Calculations on a two-dimensional (2D) nanosheet of ordered W0.5Mo0.5Se2 (space group Pmmn) (2 layers) with optB88-vdW (remark: doubtful) yield an electron effective mass of 0.93 m₀.

With DFT (LDA), we obtain for GaS (space group P-6m2) an electron effective mass of 0.45 m₀.

With r2SCAN+rVV10, we obtain for SiSSe (space group P3m1) an electron effective mass of 0.35 m₀.

Calculations on ordered Ba0.25Sr0.75F2 (space group Pm-3m) with DFT-PBE yield an electron effective mass of 0.52 m₀.

Calculations on a two-dimensional (2D) nanosheet of GaTe (space group R3m) (4 layers) with SCAN yield an electron effective mass of 0.26 m₀.

With DFT-PBE, we obtain for Si2As3PO14 (space group P1) an electron effective mass of 0.51 m₀.

With DFT-r2SCAN, we obtain for AlB3N2AsP (space group Cm) an electron effective mass of 0.95 m₀.

With rVV10, we obtain for a two-dimensional (2D) nanosheet of ZrSnS4 (space group P2/m) (1 layer) (remark: doubtful: the gap is so narrow that the bands may be inverted) an electron effective mass of 0.38 m₀.

Calculations on a two-dimensional (2D) nanosheet of Hf2TiSnS8 with DFT-PBEsol yield an electron effective mass of 0.35 m₀.

Calculations on HfZr2Ni3Sn3 (space group Imm2) with DFT-PBEsol (remark: doubtful) yield an electron effective mass of 0.55 m₀.

With DFT-r2SCAN, we obtain for a sheet of Al5GaSe3S3 (remark: doubtful) an electron effective mass of 0.54 m₀.

Calculations on MoTeSe (space group C2/m) with DFT (LDA) (remark: doubtful) yield an electron effective mass of 0.58 m₀.

With DFT-PBEsol, we obtain for Mg2SnSiN4 (space group Pc) an electron effective mass of 0.27 m₀.

Calculations on PdTa2N3Br3 (space group Cm) with DFT (LDA) yield an electron effective mass of 2.02 m₀.

With PBE+rVV10L, we obtain for Ge2BiSbSe5 (space group Cm) (remark: doubtful: the gap is so narrow that the bands may be inverted) an electron effective mass of 0.22 m₀.

With DFT-PBEsol, we obtain for RbNaTiO3 (space group C2/c) an electron effective mass of 1.80 m₀.

Calculations on a two-dimensional (2D) nanosheet of MgCd2Cl6 (space group P-31m) (2 layers) with revPBE+D3(BJ) yield an electron effective mass of 0.57 m₀.

With DFT-r2SCAN, we obtain for BiSbSeTe2 (space group P2/m) an electron effective mass of 0.10 m₀.

With MS2, we obtain for Cs4Pb4BrCl11 (space group Pm) an electron effective mass of 0.86 m₀.

With AM05, we obtain for La2BiAlO6 (space group R-3) an electron effective mass of 0.85 m₀.

Calculations on LaSbO4 (space group Cmc21) with DFT-PBE yield an electron effective mass of 0.51 m₀.

With PBE+D3(BJ), we obtain for a two-dimensional (2D) nanosheet of InTe (space group R3m) (2 layers) (remark: doubtful) an electron effective mass of 0.12 m₀.

Calculations on a two-dimensional (2D) nanosheet of Sb2SeTe2 (space group R3m) (2 layers) with r2SCAN+D4 yield an electron effective mass of 0.12 m₀.

With vdW-DF-cx, we obtain for a sheet of CdCl2 (space group R-3m) (4 layers) an electron effective mass of 0.38 m₀.

Calculations on Y2Al3InN6 (space group C2/m) with vdW-DF-C09 yield an electron effective mass of 0.40 m₀.

With r2SCAN+rVV10, we obtain for Sb2SSeTe (space group R3m) an electron effective mass of 0.13 m₀.

With DFT-PBEsol, we obtain for ordered Ga0.2Al0.8As (space group I-4) (remark: doubtful) an electron effective mass of 0.32 m₀.

With DFT-PBE, we obtain for Sn2SiGeS8 (space group C2) (remark: doubtful) an electron effective mass of 0.45 m₀.

With PBE+D3(BJ), we obtain for a two-dimensional (2D) nanosheet of MoSSe (space group P63mc) (3 layers) (remark: doubtful: the gap is so narrow that the bands may be inverted) an electron effective mass of 0.70 m₀.

With DFT-PBE, we obtain for Mg2Cd2Zn2S5O (space group Cm) an electron effective mass of 0.20 m₀.

With DFT-PBEsol, we obtain for Zn3Cd2HgS6 (space group Pm) an electron effective mass of 0.12 m₀.

With PBE+D3(BJ), we obtain for Mo2SSe2Te (space group P21/m) an electron effective mass of 0.61 m₀.